formula, space group, theory, bulk modulus [GPa]
monoclinic rubidium indium lanthanum sulfide Rb₂InLaS₄, #10, DFT-PBEsol, 43